reaction Ru(C2H5)Cp(CO)2* → Ru(C2H5)Cp(CO)* + CO* on Ru(0001) precovered with 3.8 NH per nm², surface cell area 1.59 nm² by harmonic transition-state theory on RPBE//rev-vdW-DF2 (remark: may be too fast, as any rise to the separated fragments isn't counted; the reactant is unbound in this method, so this means little) → log10 of the forward rate constant in s⁻¹ (200 °C) 9.9, log10 of the forward rate constant in s⁻¹ (300 °C) 10.5, log10 of the forward rate constant in s⁻¹ (400 °C) 10.9
*MoO2Br → *MoO2 + *Br over Mo(321) by harmonic transition-state theory on rev-vdW-DF2 (remark: this method missed its lab check on barriers) → log10 of the forward rate constant in s⁻¹ (200 °C) 11.6, log10 of the forward rate constant in s⁻¹ (300 °C) 11.8, log10 of the forward rate constant in s⁻¹ (400 °C) 11.9, log10 of the backward rate constant in s⁻¹ (300 °C, per site at unit coverages) 4.5